DFT results

## MgAlGaSnAs4 (I-4), at 3 GPa
PBEsol results
lowest zone-centre optic mode frequency (negative when imaginary): 57.60 cm⁻¹